rutile-structured TiO2 with 1 strontium substituted for titanium and 2 interstitially incorporated hydrogen per 8 formula units, lowest arrangement found, stress-free, space group Cm, the ideal rutile cell's axes a ≤ b; PBEsol on r2SCAN+rVV10 geometries (remark: this method missed its lab check; the rutile cell is partly reconstructed); optical permittivity along a: 5.49; optical permittivity along b: 5.73; optical permittivity along c: 6.07
SrTiO3 (perovskite, 8 f.u. cell, 4 Ca in place of Sr), one quasi-random cell, (001) film clamped to the lattice of SrVO3, space group Pm, pseudocubic axes a ≤ b; LDA (remark: the same calculation in PBEsol on the r2SCAN+rVV10 structure missed its lab check; for one orientation of the dopants); optical permittivity along a: 6.24; optical permittivity along b: 6.29; optical permittivity along c: 5.90
anatase TiO2 with 1 Y for Ti and 1 F for O in 8 formula units, lowest arrangement found, stress-free, space group Cm, the ideal anatase cell's axes a ≤ b; LDA (remark: the same calculation in PBEsol on the r2SCAN+rVV10 structure missed its lab check; functionals give different space groups); optical permittivity along a: 5.77; optical permittivity along b: 6.26; optical permittivity along c: 5.68
TiO2:Y,Sb (rutile, 1 Y_Ti + 1 Sb_Ti in 8 f.u.), lowest arrangement found, stress-free, space group C2/m, the ideal rutile cell's axes a ≤ b; PBEsol (remark: the same calculation in PBEsol on the r2SCAN+rVV10 structure missed its lab check); optical permittivity along a: 5.85; optical permittivity along b: 5.85; optical permittivity along c: 6.68
perovskite SrTiO3/LaScO3 (111) superlattice, 1 and 1 cation planes in turn, stress-free, space group Pc, pseudocubic axes a ≤ b ≤ c; LDA (remark: the same calculation in PBEsol on the r2SCAN+rVV10 structure missed its lab check); optical permittivity along a: 5.44; optical permittivity along b: 5.49; optical permittivity along c: 5.49
perovskite modification of SrZrO3, (001) film at +2% biaxial strain, space group Pnma, pseudocubic axes a ≤ b; PBEsol (remark: the same calculation in PBEsol on the r2SCAN+rVV10 structure missed its lab check); optical permittivity along a: 4.69; optical permittivity along b: 4.69; optical permittivity along c: 4.64
perovskite BaTiO3 with 1 Ga for Ti and 1 Nb for Ti in 8 formula units, lowest arrangement found, stress-free, space group Cm, pseudocubic axes a ≤ b ≤ c; LDA (remark: the same calculation in PBEsol on the r2SCAN+rVV10 structure missed its lab check); optical permittivity along a: 6.03; optical permittivity along b: 6.03; optical permittivity along c: 5.98
perovskite SrTiO3 with 1 Ba for Sr in 4 formula units, (001) film at -2% biaxial strain, space group Cmm2, pseudocubic axes a ≤ b; PBEsol on r2SCAN+rVV10 geometries (remark: this method missed its lab check; for one orientation of the dopants; its symmetry isn't settled); optical permittivity along a: 6.23; optical permittivity along b: 6.22; optical permittivity along c: 5.53
a (100) superlattice of rutile TiO2 and GeO2, 3 and 3 cation planes in turn, stress-free, space group P2/m, the ideal rutile cell's axes; LDA (remark: the same calculation in PBEsol on the r2SCAN+rVV10 structure missed its lab check); optical permittivity along a: 5.48; optical permittivity along b: 5.68; optical permittivity along c: 6.76
rutile-based superlattice of TiO2 and GeO2 layered parallel to the (001) plane, 1 and 3 cation planes in turn, stress-free, space group Cmmm, the ideal rutile cell's axes a ≤ b; LDA (remark: the same calculation in PBEsol on the r2SCAN+rVV10 structure missed its lab check); optical permittivity along a: 4.89; optical permittivity along b: 4.89; optical permittivity along c: 5.54
rutile-structured TiO2 with 2 boron substituted for titanium and 1 missing oxygen atom per 12 formula units, lowest arrangement found, stress-free, space group P1, the ideal rutile cell's axes a ≤ b; LDA (remark: the same calculation in PBEsol on the r2SCAN+rVV10 structure missed its lab check; the rutile cell is partly reconstructed; the rutile cell can't hold a distortion that may lower it); optical permittivity along a: 6.20; optical permittivity along b: 6.22; optical permittivity along c: 6.81
Al/F co-substituted rutile TiO2 (2 Ti-site Al and 2 O-site F per 8 f.u.), lowest arrangement found, stress-free, space group Cm, the ideal rutile cell's axes a ≤ b; LDA (remark: the same calculation in PBEsol on the r2SCAN+rVV10 structure missed its lab check); optical permittivity along a: 5.43; optical permittivity along b: 5.43; optical permittivity along c: 6.59
SrTiO3 (perovskite, 4 f.u. cell, 1 Hf in place of Ti), (001) film clamped to the lattice of SrRuO3, space group P1, pseudocubic axes a ≤ b; LDA (remark: the same calculation in PBEsol on the r2SCAN+rVV10 structure missed its lab check; functionals give different space groups; for one orientation of the dopants); optical permittivity along a: 5.72; optical permittivity along b: 5.72; optical permittivity along c: 5.57
rutile-structured TiO2 with 2 aluminum substituted for titanium and 1 missing oxygen atom per 16 formula units, lowest arrangement found, (101) film strained 50% of the way to the lattice of IrO2, space group Cm, the ideal rutile cell's axes; PBEsol on r2SCAN+rVV10 geometries (remark: this method missed its lab check; the rutile cell can't hold a distortion that may lower it; functionals give different space groups; for one orientation of the dopants); optical permittivity along a: 6.29; optical permittivity along b: 6.20; optical permittivity along c: 7.68
Ruddlesden-Popper Sr3Ti2O7 with Ti-site Zr substitution (x = 1/2 per formula unit), stress-free, space group C2, the ideal Ruddlesden-Popper cell's axes a ≤ b; LDA (remark: the same calculation in PBEsol on the r2SCAN+rVV10 structure missed its lab check; its symmetry isn't settled); optical permittivity along a: 5.21; optical permittivity along b: 5.21; optical permittivity along c: 5.04
Ruddlesden-Popper Sr2TiO4 with 1 Zr for Ti in 4 formula units, stress-free, space group P4/m, the ideal Ruddlesden-Popper cell's axes a ≤ b; PBEsol (remark: the same calculation in PBEsol on the r2SCAN+rVV10 structure missed its lab check); optical permittivity along a: 4.87; optical permittivity along b: 4.87; optical permittivity along c: 4.69